PBE0-D3(BJ)/SMD//B3LYP-D4 run on the aqueous cleavage of the Si-O bond of Si(CH3)3-OH (a cluster model of a low-k organosilicate) by HF, 3 further explicit waters, etchant at 1 mol/L, direct path with no adduct (remark: this method missed its lab check; the change with temperature is unreliable) finished: log₁₀(k_TST/s⁻¹) per bond (80 °C, [etchant] = 1 M) = -3.2
DLPNO-CCSD(T)/CBS//B3LYP-D4 plus ωB97M-V/SMD solvation run on Si–F bond-breaking reaction in the aqueous acid hydrolysis of Si(OH)3-F by H3O⁺, microsolvated by 3 extra waters, 1 mol/L etchant, associative route (remark: this method missed its lab check; the change with temperature is unreliable; probably too high, as the hydronium must stay beside the bond) finished: log₁₀(k_TST/s⁻¹) per bond (80 °C, [etchant] = 1 M) = -4.9, log₁₀(k_TST/s⁻¹) per bond (160 °C, [etchant] = 1 M) = -3.4
PBE0-D3(BJ)/SMD//B3LYP-D4 run on aqueous oxidation of the Si-Si bond of Si(SiH3)(NH2)(OH)-SiH3 (a cluster model of silicon with nitrogen) by H2O2, reactants plus 3 explicit H2O, etchant conc. 1 M, multistep oxidative route (remark: this method missed its lab check; the change with temperature is unreliable) finished: log₁₀(k_TST/s⁻¹) per bond (80 °C, [etchant] = 1 M) = 2.8
PBE0-D3(BJ)/SMD//B3LYP-D4 run on aqueous-phase attack of the OH⁻ ion that cleaves the Si–N bond of Si(NH2)F2-NH2 (a cluster representing silicon nitride), microsolvated by 3 extra waters, 1 mol/L etchant, associative route (remark: this method missed its lab check; the change with temperature is unreliable; ωB97M-V's Si-N barriers are far below those from measured etch rates) finished: log₁₀(k_TST/s⁻¹) per bond (80 °C, [etchant] = 1 M) = 4.9
LC-ωPBE-D3(BJ)/SMD//B3LYP-D4 run on the aqueous oxidation of the Ge-Si bond of GeH3-SiH3 (a cluster model of SiGe) by HO2⁻, 3 further explicit waters, etchant at 1 mol/L, multistep oxidation (remark: this method missed its lab check; the change with temperature is unreliable; ωB97M-V's barriers for Ge and SiGe are far above those from measured etch rates) finished: log₁₀(k_TST/s⁻¹) per bond (80 °C, [etchant] = 1 M) = 1.4
ωB97M-V/C-PCM//B3LYP-D4 run on HF-mediated Si–N bond cleavage in the Si(NHSiH3)(OH)2-NHSiH3 cluster model of SiN_x in water, microsolvated by 3 extra waters, 1 mol/L etchant, associative route (remark: this method missed its lab check; the change with temperature is unreliable; another path, with a much lower barrier, may be taken instead; ωB97M-V's Si-N barriers are far below those from measured etch rates) finished: log₁₀(k_TST/s⁻¹) per bond (80 °C, [etchant] = 1 M) = 2.9
r2SCAN-D4/SMD//B3LYP-D4 run on HF/HCl-induced Si–O scission in Si(OH)2F-OSi(OH)3 (a cluster mimicking SiO2) in aqueous medium, associative mechanism, 3 additional explicit waters, preformed etchant complex at 1 mol/L (remark: this method missed its lab check; the change with temperature is unreliable) finished: log10(k_Eyring/s⁻¹) per bond at 80 °C with 1 mol/L pre-associated etchant = 6.2
r2SCAN-D4/SMD//B3LYP-D4 run on Ge-H bond cleavage in Ge(SiH3)(OH)2-H (a cluster model of SiGe) by F⁻ in aqueous solution, microsolvated by 3 extra waters, 1 mol/L etchant, associative route (remark: this method missed its lab check; the change with temperature is unreliable; ωB97M-V's barriers for Ge and SiGe are far above those from measured etch rates) finished: log₁₀(k_TST/s⁻¹) per bond (80 °C, [etchant] = 1 M) = -5.6
r2SCAN-D4/SMD//B3LYP-D4 run on Si–Cl bond-breaking reaction in the aqueous acid hydrolysis of SiCl2(OH)-Cl by H3O⁺, microsolvated by 3 extra waters, 1 mol/L etchant, associative route (remark: this method missed its lab check; the change with temperature is unreliable; probably too high, as the hydronium must stay beside the bond) finished: log₁₀(k_TST/s⁻¹) per bond (80 °C, [etchant] = 1 M) = 0.8, log₁₀(k_TST/s⁻¹) per bond (160 °C, [etchant] = 1 M) = 1.1
LC-ωPBE-D3(BJ)/SMD//B3LYP-D4 run on Si-Si bond scission by OH⁻(aq) in Si(OSiH3)3-SiH3 (a molecular model of Si under native oxide), microsolvated by 3 extra waters, 1 mol/L etchant, associative route (remark: this method missed its lab check; the change with temperature is unreliable) finished: log₁₀(k_TST/s⁻¹) per bond (80 °C, [etchant] = 1 M) = 3.9
PBE0-D3(BJ)/SMD//B3LYP-D4 run on the aqueous cleavage of the Al-O bond of Al(OH)2(H2O)-OSi(OH)3 (a cluster model of a silicate of Al) by HF, 3 further explicit waters, etchant at 1 mol/L, a path on which the metal first binds the new group (remark: this method missed its lab check; the change with temperature is unreliable; the metal has fewer neighbors than in many solids, so may react far more easily than its film; the metal may hold too few waters; ωB97M-V's barriers on metals are below measured ones; forms with a further bridge, which can be much lower, were left out) finished: log₁₀(k_TST/s⁻¹) per bond (80 °C, [etchant] = 1 M) = 5.7
ωB97M-V/C-PCM//B3LYP-D4 run on aqueous cleavage of the Si-C bond of Si(OH)3-CH2OH (a cluster model of a low-k film, as made or after a plasma) by acid hydrolysis with H3O⁺, dissociative reaction path, 1 M etchant, 3 added explicit waters (remark: this method missed its lab check; the change with temperature is unreliable; probably too high, as the hydronium must stay beside the bond) finished: log₁₀(k_TST/s⁻¹) per bond (80 °C, [etchant] = 1 M) = -15.9, log₁₀(k_TST/s⁻¹) per bond (160 °C, [etchant] = 1 M) = -12.4
LC-ωPBE-D3(BJ)/SMD//B3LYP-D4 run on HF-mediated Si–N bond cleavage in the Si(NH2)3-NHSi(OH)3 cluster model of SiN_x in water, microsolvated by 3 extra waters, 1 mol/L etchant, associative route (remark: this method missed its lab check; the change with temperature is unreliable; probably overstates the barrier, as another protonated group would leave first; ωB97M-V's Si-N barriers are far below those from measured etch rates) finished: log₁₀(k_TST/s⁻¹) per bond (80 °C, [etchant] = 1 M) = 7.4
PBE0-D3(BJ)/SMD//B3LYP-D4 run on aqueous cleavage of the Sn-O bond of Sn(OH)3-OZn(OH)(H2O)2 (a cluster model of an oxide of In, Ga, Zn or Sn, such as IGZO or ITO) by H3PO4, 3 extra explicit H2O, [etchant] = 1 M, incoming ligand coordinates to the metal first (remark: this method missed its lab check; the change with temperature is unreliable; the metal has fewer neighbors than in many solids, so may react far more easily than its film; the metal may hold too few waters; ωB97M-V's barriers on metals are below measured ones; forms with a further bridge, which can be much lower, were left out) finished: log₁₀(k_TST/s⁻¹) per bond (80 °C, [etchant] = 1 M) = 4.8, log₁₀(k_TST/s⁻¹) per bond (160 °C, [etchant] = 1 M) = 6.0
LC-ωPBE-D3(BJ)/SMD//B3LYP-D4 run on the aqueous cleavage of the Si-O bond of SiF3-OSi(OH)2F (a cluster model of SiO2) by water (helped by H3PO4), 3 further explicit waters, etchant at 1 mol/L, associative path (remark: this method missed its lab check; the change with temperature is unreliable; rough, as its top isn't a saddle) finished: log₁₀(k_TST/s⁻¹) per bond (80 °C, [etchant] = 1 M) = 5.2, log₁₀(k_TST/s⁻¹) per bond (160 °C, [etchant] = 1 M) = 4.5
r2SCAN-D4/SMD//B3LYP-D4 run on aqueous reaction between the OH⁻ anion and Si(OH)3-F that breaks the Si–F bond, microsolvated by 3 extra waters, 1 mol/L etchant, associative route (remark: this method missed its lab check; the change with temperature is unreliable) finished: log₁₀(k_TST/s⁻¹) per bond (80 °C, [etchant] = 1 M) = 6.0
ωB97M-V/C-PCM//B3LYP-D4 run on the aqueous cleavage of the Ge-N bond of Ge(OH)3-NH2 (a cluster model of the oxidised surface of a nitride of Ge) by F⁻, 3 further explicit waters, etchant at 1 mol/L, associative path (remark: this method missed its lab check; the change with temperature is unreliable) finished: log₁₀(k_TST/s⁻¹) per bond (80 °C, [etchant] = 1 M) = 6.6
LC-ωPBE-D3(BJ)/SMD//B3LYP-D4 run on GeF3-H + CH3CO3H reaction (Ge–H oxidation, aqueous), reactants plus 3 explicit H2O, etchant conc. 1 M, multistep oxidative route (remark: this method missed its lab check; the change with temperature is unreliable; ωB97M-V's barriers for Ge and SiGe are far above those from measured etch rates) finished: log₁₀(k_TST/s⁻¹) per bond (80 °C, [etchant] = 1 M) = -8.0
PBE0-D3(BJ)/SMD//B3LYP-D4 run on rupture of the Si–N linkage of Si(NHSiH3)3-NH2, a molecular model of silicon nitride, by HF together with acetic acid in aqueous medium, associative mechanism, 3 additional explicit waters, preformed etchant complex at 1 mol/L (remark: this method missed its lab check; the change with temperature is unreliable; ωB97M-V's Si-N barriers are far below those from measured etch rates) finished: log10(k_Eyring/s⁻¹) per bond at 80 °C with 1 mol/L pre-associated etchant = 8.4
r2SCAN-D4/SMD//B3LYP-D4 run on reaction of the SiGe model cluster Ge(SiH3)(OH)2-SiH3 with HF2⁻ and NH4⁺ in water that breaks the Ge–Si bond, associative mechanism, 3 additional explicit waters, preformed etchant complex at 1 mol/L (remark: this method missed its lab check; the change with temperature is unreliable; ωB97M-V's barriers for Ge and SiGe are far above those from measured etch rates) finished: log10(k_Eyring/s⁻¹) per bond at 80 °C with 1 mol/L pre-associated etchant = -7.6
PBE0-D3(BJ)/SMD//B3LYP-D4 run on reaction of Si(NH2)F2-N(SiH3)2 (SiN cluster model) with liquid water to break the Si-N bond, microsolvated by 3 additional waters, in pure water, associative channel (remark: this method missed its lab check; the change with temperature is unreliable; probably overstates the barrier, as another protonated group would leave first; ωB97M-V's Si-N barriers are far below those from measured etch rates) finished: log10(k_Eyring/s⁻¹) per bond at 80 °C in pure water = 5.5, log10(k_Eyring/s⁻¹) per bond at 160 °C in pure water = 5.9
r2SCAN-D4/SMD//B3LYP-D4 run on HF-assisted hydrolysis of the Si–O bond in the SiO2 cluster model Si(OSiH3)(OH)2-OSiH3 in aqueous solution, microsolvated by 3 extra waters, 1 mol/L etchant, associative route (remark: this method missed its lab check; the change with temperature is unreliable) finished: log₁₀(k_TST/s⁻¹) per bond (80 °C, [etchant] = 1 M) = -1.2
ωB97M-V/C-PCM//B3LYP-D4 run on the aqueous cleavage of the Al-N bond of [Al(OH)3-NH2]⁻ (a cluster model of AlN in an alkali) by HF with H3O⁺, 3 further explicit waters, etchant at 1 mol/L, its parts already together, a path on which the metal first binds the new group (remark: this method missed its lab check; the change with temperature is unreliable; the metal has fewer neighbors than in many solids, so may react far more easily than its film; the metal may hold too few waters; ωB97M-V's barriers on metals are below measured ones) finished: log10(k_Eyring/s⁻¹) per bond at 80 °C with 1 mol/L pre-associated etchant = 9.5
DLPNO-CCSD(T)/CBS//B3LYP-D4 plus ωB97M-V/SMD solvation run on cleavage of the Si–H bond in SiH(SiH3)2-H (Si cluster model) by aqueous HF2⁻, microsolvated by 2 extra waters, 1 mol/L etchant, associative route (remark: this method missed its lab check; the change with temperature is unreliable) finished: log₁₀(k_TST/s⁻¹) per bond (80 °C, [etchant] = 1 M) = -1.5